Simulation summary

[PBEsol+D3(BJ)] triclinic KRb3Al4As4O2 in P1: calculated electronic band gap = 1.76 eV
[r2SCAN meta-GGA] tetragonal zirconium titanium nitride ZrTiN2(001) slab in I4_1/amd, 8.8 Å thin film: calculated electronic band gap = 0.00 eV
[HSE12] Mn3Fe2Co2 in R3m: calculated electronic band gap = 0.00 eV
[HSE06 hybrid DFT] monoclinic Co2PdAu6 intermetallic in C2/m: calculated electronic band gap = 0.00 eV
[HSE06+D3] triclinic NbS2F2 in P-1: calculated electronic band gap = 2.80 eV
[HISS+SOC] YHBrI in P-3m1, sheet, 3 layers: calculated electronic band gap = 4.27 eV
[HISS] rhombohedral Hg2Zn3SeTe4(11-20) slab in R3m, 4.4 Å thin film: calculated electronic band gap = 2.81 eV
[HSE06 hybrid DFT] Al5NP3As in Imm2, (010) surface, 3.8 Å film: calculated electronic band gap = 2.23 eV